| Formula | Symmetry | Functional | Remark | Formation energy from the elements [eV/atom] |
|---|---|---|---|---|
| ZnSbS3 | C2/m | rVV10 | - | -0.31 |
| La4Pt4SbAs3 | Imm2 | DFT (r2SCAN) | - | -1.43 |
| Pb₅Si₃ | Amm2, No. 38 | N12 | - | 0.48 |
| InGa₃N₄ | P3m1, No. 156 | vdW-DF3-opt1 | - | -0.44 |
| HfZr₂Zn₃ | P4/mmm, No. 123 | SOGGA | - | -0.28 |
| CuGaZn | P4/nmm, No. 129 | r²SCAN+SOC | - | -0.01 |
| NbB₄ | P6₃/mmc, No. 194 | DFT (r2SCAN) | - | -0.23 |
| Pb₅Ge₂S₅Se₂ | R3m, No. 160 | AM05 | - | -0.41 |
| MgYPdAg | F-43m, No. 216 | DFT-PBEsol | - | -0.53 |
| Mg₂AlSn | I4/mmm, No. 139 | DFT (r2SCAN) | - | -0.03 |
| AgAlB₄ | P6/mmm, No. 191 | DFT (r2SCAN) | - | 0.15 |
| TaNiCo | P6₃/mmc, No. 194 | RPA@r²SCAN | doubtful: it includes the strain energy of another functional's geometry | -0.10 |